Simulation summary

According to LDA, the Mo_{Fe} defect in awaruite (FeNi3) (25% Mo) has a DOS within ~0.4 eV of E_F of 1.039 states/eV per atom, a spin polarisation in the vicinity of the Fermi level of -46.78 %, a M_tot per cell of 13.67 μ_B and a maximum site-projected spin moment of 2.885 μ_B.
According to r2SCAN+rVV10, Sr4Mg3 in Cmmm has a DOS within ~0.4 eV of E_F of 1.020 states/eV per atom.
According to OFR2, the Ta_{Zr} defect in tetragonal Ga5IrZr in P4/mmm (1 in 4) has a DOS within ~0.4 eV of E_F of 0.391 states/eV per atom.
At the PBEsol level, the Ti_{Sb} defect in cubic cuprous hexafluoroantimonate (CuSbF6) in Fm-3m (1 in 4) shows a DOS within ~0.4 eV of E_F of 0.304 states/eV per atom, a spin polarisation in the vicinity of the Fermi level of -56.71 %, a M_tot per cell of 1 μ_B and a maximum site-projected spin moment of 0.278 μ_B.
According to r2SCAN, the V_{C}⁰ defect (next to 3 Ta and 2 Ti) in monoclinic TiTa3C3Si in Cm (24-atom cell) (remark: doubtful: this method may have relaxed the cell to another structure than the given one) has a DOS within ~0.4 eV of E_F of 0.347 states/eV per atom.
At the HSE06 level, Mn5Si3-type Zr5Si3 in P6_3/mcm shows a DOS within ~0.4 eV of E_F of 0.372 states/eV per atom.
At the SOGGA11 level, a neutral Al interstitial in BaZnAl3 in I4mm (45-atom cell) shows a DOS within ~0.4 eV of E_F of 0.321 states/eV per atom.
According to GFN1-xTB (tight binding), a neutral Ti vacancy (site 2 of 3) in Ti2Se3 in P-31c (40-atom cell) (remark: doubtful: it relaxed to a cell whose proportions differ from the given one's by over 8%) has a DOS within ~0.4 eV of E_F of 2.657 states/eV per atom.
According to PBEsol, Pd substituting for Ir in La2Ir3Ga in R-3m (1 in 12) has a DOS within ~0.4 eV of E_F of 0.551 states/eV per atom.
At the r2SCAN level, the V_{Al}⁰ defect in rhombohedral AlCu2AgSc4 in R-3m (32-atom cell) shows a DOS within ~0.4 eV of E_F of 0.782 states/eV per atom.
According to HSE06, Mo3Ni in Pm-3n has a DOS within ~0.4 eV of E_F of 0.750 states/eV per atom.
According to PBEsol, the Al_{Ga} defect in tetragonal Ga2AgNb in P4/mmm (1 in 16) has a DOS within ~0.4 eV of E_F of 0.328 states/eV per atom.